DFT results

Within HSE06, LaIBr in Cmcm, no. 63 is found to have a calculated band gap of 0.00 eV.
Within r2SCAN+U+rVV10, CrI₂F₂ in Cmmm, no. 65 is found to have a mean Bader charge (Cr) of 1.76 e, a mean Bader charge (I) of -0.15 e and a mean Bader charge (F) of -0.73 e.
Within r2SCAN+rVV10, Tutton's salt (NH₄)₂Mg(SO₄)₂·6H₂O is found to have a field gradient Vzz (N) of -0.40 ×10²¹ V/m², a field gradient's asymmetry (N) of 0.39, a quadrupole coupling size (N) of 0.197 MHz, a highest NQR line (N) of 0.167 MHz, a field gradient Vzz (Mg) of -0.72 ×10²¹ V/m² and a field gradient's asymmetry (Mg) of 0.58.
Cs₂BaCdBr₆ in P2₁/c, no. 14 was studied in r2SCAN+rVV10, where its field gradient Vzz (Cs) equals -2.73 ×10²¹ V/m², its field gradient's asymmetry (Cs) equals 0.94, its quadrupole coupling size (Cs) equals 0.227 MHz, its highest NQR line (Cs) equals 0.044 MHz, its field gradient Vzz (Ba) equals -1.00 ×10²¹ V/m² and its field gradient's asymmetry (Ba) equals 0.97.